First-principles data

PET-OMat-S (machine-learned potential) run on tetragonal TiFe2Co5 (I4/mmm) finished: Hill shear modulus = 63.41 GPa, Young's modulus E in the Hill approximation = 168.5 GPa, C11 = 251.7 GPa, C12 = 70.90 GPa, C13 = 159.0 GPa, C33 = 221.9 GPa
r2SCAN+SOC run on MoSi2 (Pnma), (001) surface, 16.7 Å film finished: workfunction = 3.68 eV [observed: MoSi2 (I4/mmm): work function = 4.73 eV]
sX-LDA run on RbAlSbH (R3m), (11-20) surface, 8.7 Å film finished: calculated E_g (direct) = 1.450 eV
MACE-MPA-0 (machine-learned potential) run on orthorhombic YCoAl2 (Cmcm), (001) face, d_slab = 14.0 Å finished: surface energy = 1.58 J/m2
r2SCAN+SOC run on NbGe (P213), (001) surface, 10.2 Å film finished: workfunction = 4.08 eV
PBEsol run on monoclinic Ir2O2F3 (C2/c), (001) face, d_slab = 10.8 Å finished: workfunction = 6.26 eV
r2SCAN+rVV10 run on trigonal GaAlP2 (P3m1), Pb substitutional on Al (site 3 of 4), on 1 of 16 sublattice sites finished: energy of substitution = 2.89 eV
rev-vdW-DF2 run on rock-salt ScSe, Ta substitutional on Sc, on 1 of 16 sublattice sites (remark: doubtful: it includes the strain energy of another functional's geometry) finished: energy of substitution = 3.54 eV